PBE predicts that Ag2Y2CdTe5 [R3m] has a ρ of 5.76 g/cc, a signed distance to the hull of all other phases (positive above) of 20 meV per atom and an energy of cohesion of 3.44 eV atom⁻¹.
r2SCAN gives NpFeSi2 [P21/m] a ρ of 8.78 g/cc, an energy of cohesion of 5.11 eV atom⁻¹ and a DOS at the Fermi level of 0.536 per eV per atom.
r2SCAN+rVV10 predicts that CaOs2Si2 [I4/mmm] has a ρ of 9.41 g/cc, a signed distance to the hull of all other phases (positive above) of -173 meV per atom and a DOS at the Fermi level of 0.42 per eV per atom.
r2SCAN+rVV10 predicts that WMoOBr7 [P1] has a ρ of 4.69 g/cc, a signed distance to the hull of all other phases (positive above) of 31 meV per atom and an energy of cohesion of 3.64 eV atom⁻¹.
r2SCAN gives LaMg2RuO6 [P21] a ρ of 5.60 g/cc and an energy of cohesion of 5.57 eV atom⁻¹.
PBE predicts that Be2BO2N [P3m1] has a ρ of 3.14 g/cc, a signed distance to the hull of all other phases (positive above) of 102 meV per atom and an energy of cohesion of 6.35 eV atom⁻¹.
In experiments on CaB2O4 (calciborite, Pccn), the density is 2.89 g/cm³ (calculated from X-ray cell). r2SCAN predicts that CaB2O4 [Aea2] has a ρ of 2.72 g/cc, a signed distance to the hull of all other phases (positive above) of 27 meV per atom and an energy of cohesion of 6.60 eV atom⁻¹.
r2SCAN predicts that FeNiBe6 [Pmmm] has a ρ of 4.20 g/cc, an energy of cohesion of 4.21 eV atom⁻¹ and a DOS at the Fermi level of 0.224 per eV per atom.
PBE gives ThMnCuGe2 [P42/mmc] a ρ of 9.07 g/cc, a signed distance to the hull of all other phases (positive above) of 9 meV per atom, an energy of cohesion of 4.70 eV atom⁻¹ and a DOS at the Fermi level of 0.41 per eV per atom.
r2SCAN predicts that Cr2TiAsO8 [Imm2] has a ρ of 5.07 g/cc, a signed distance to the hull of all other phases (positive above) of 10 meV per atom and an energy of cohesion of 5.37 eV atom⁻¹.
r2SCAN predicts that Sc5As3P [Cmcm] has a ρ of 4.25 g/cc, a signed distance to the hull of all other phases (positive above) of 78 meV per atom, an energy of cohesion of 4.96 eV atom⁻¹ and a DOS at the Fermi level of 0.47 per eV per atom.
r2SCAN predicts that Y2MgSn2 [P4/mbm] has a ρ of 5.52 g/cc, a signed distance to the hull of all other phases (positive above) of 14 meV per atom, an energy of cohesion of 4.03 eV atom⁻¹ and a DOS at the Fermi level of 0.30 per eV per atom.
r2SCAN+U predicts that Li2Er2Cr4O15 [P1] has a ρ of 3.94 g/cc.
PBE predicts that Ti5B4S3 [P-6m2] has a ρ of 4.55 g/cc, a signed distance to the hull of all other phases (positive above) of 25 meV per atom, an energy of cohesion of 6.30 eV atom⁻¹ and a DOS at the Fermi level of 0.21 per eV per atom.
r2SCAN gives La2AgTl [P4/mmm] a ρ of 8.29 g/cc, an energy of cohesion of 3.60 eV atom⁻¹ and a DOS at the Fermi level of 0.724 per eV per atom.
PBE gives CsBi2CuS4 [Cmc21] a ρ of 5.58 g/cc, a signed distance to the hull of all other phases (positive above) of 23 meV per atom and an energy of cohesion of 3.25 eV atom⁻¹.